First-principles data

We ran PBE0-D3(BJ) on gaseous GaF3(C2H4) and found that its Ga-F internuclear separation (center-ligand) is 1.740 angstrom, its Ga-C internuclear separation (center-ligand) is 2.474 angstrom, its IAO charge on the central Ga is 1.49 e and its net Bader charge on the Ga center is 2.02 e.

When tungsten at an interstitial site in zincblende CdS is calculated with HSE06 (remark: a lower state may be missing; a further charge may be stable; this method missed its lab check), the most positive stable charge state is 4 e and the lowest value of q among the stable charge states is 0.00 e.

When the gas-phase dissociative ionization e⁻ + BCl3(SMe2) → BCl2(SMe2)⁺ + Cl + 2 e⁻ is calculated with ωB97M-V//ωB97X-D3(BJ) (remark: not checked against measurements), the 0 K thermochemical threshold energy is 10.29 eV.

When the etch step *WBr3 + *Br → WBr4(g) (the W is an adatom, and takes Br from the terrace) on W(110) with its terrace covered by 3.5 Br per nm² (1.13 nm² surface cell) is calculated with RPBE//r2SCAN+rVV10 (remark: not checked against measurements; the initial surface has a lower form), the reaction energy, final state the adsorbed product in its most stable form found is 0.74 eV.

We ran r²SCAN on scandium-doped Hf0.5Zr0.5O2 in the polar Pca2_1 phase, Sc on 6.25% of cation sites with compensating V_O on 1.56% of O sites ((111) layer under equibiaxial strain of -2%, one Hf15Zr15Sc2O63 special quasi-random cell, domain-wall-free switching with interchange of spacer and polar sublayers) (remark: the same calculation in r2SCAN+rVV10 missed its lab check; real films switch at far lower fields) and found that its ideal coercive field from the steepest point of the switching energy profile, forward is 9.5 MV/cm and its intrinsic Ec from the steepest slope of the path (backward) is 8.5 MV/cm.

When a C atom (in C12H30HfN3; bonded to 2 H, N and C; one of 6 alike) of the adsorbed product of the step Si-H* + Hf(NEt2)4 → Si-Hf(NEt2)3* + HNEt2 on (2×1)-reconstructed Si(100) surface with each dimer atom capped by one H (θ = 0.85 nm⁻²) is calculated with r2SCAN+rVV10 (remark: the product may have lower forms), the bond distance R(C–H) is 1.10 angstrom, the bond distance R(C–N) is 1.45 angstrom, the d(C–C) is 1.52 angstrom and the height above the topmost non-hydrogen atom of the adsorbate-free surface is 5.1 angstrom.

When the electron-induced dipolar dissociation of gaseous Sn(OH)2 into Sn(OH)⁺ and OH⁻ is calculated with B2GP-PLYP-D3(BJ)//ωB97X-D3(BJ) (remark: not checked against measurements), the 0 K thermochemical threshold energy is 9.02 eV.

When Os2Al3-type Ru2Al3(110) + 1 adsorbed F atom per cell (slab cell with in-plane area A = 155 Å^2) is calculated with r²SCAN, the mean Al-F bond length between added atoms and substrate is 1.79 angstrom and the mean Ru-F bond length between added atoms and substrate is 2.38 angstrom.

We ran transition-state theory on r2SCAN+rVV10 on the reaction O-H* + O-GaEt2* → (O)2GaEt* + C2H6 (later ligand exchange; following O-H* + GaEt3 → O-GaEt2* + C2H6; the grafted Ga is bonded to one O and one OH of the surface) on hydroxylated α-Al2O3(0001) surface (15.3 bridging OH nm⁻²) (1.37 nm² surface cell) (remark: this method missed its lab check on barriers) and found that its log10(k/s⁻¹) at 100 °C is -0.2, its log10(k/s⁻¹) at 200 °C is 2.5, its log10(k/s⁻¹) at 300 °C is 4.3 and its log10(k/s⁻¹) at 400 °C is 5.5.

We ran HSE06 on the vanadium-on-zirconium defect in a suspended monolayer of 1T-ZrSe2 and found that its lowest-energy charge state for a mid-gap Fermi level is -1 e, its maximum stable charge state is 0.00 e and its smallest stable q (signed) is -1 e.

When Cu migration by the vacancy mechanism in Al in Fm-3m (path: the lowest for long-range travel, on Al's site, paired with a vacancy of Al) is calculated with RPBE (remark: a rival form or path lies close; the same calculation in PBEsol missed its lab check), the ΔVm (> 0 if the migration barrier rises under compression) is 4.4 Å³, the dE_m/dε for in-plane biaxial strain, (111) plane (ε > 0 in tension, min. over orientations) is -36 meV/%, the strain derivative of the migration barrier for biaxial strain in the (111) plane (tensile positive), maximum over orientations is -9 meV/%, the min. dE_m/dε over orientations (uniaxial stress ∥ [100], tensile ε > 0) is -29 meV/% and the highest change in migration barrier per unit tensile strain over all orientations, uniaxial stress along [100] is 5 meV/%.

We ran DD-RSH-CAM on arsenic at an interstitial site in Hf1 O4 Zr1 in Cmmm (remark: the guest may have taken a host atom's site) and found that its closest arsenic–oxygen distance, charge state +3 is 1.72 angstrom.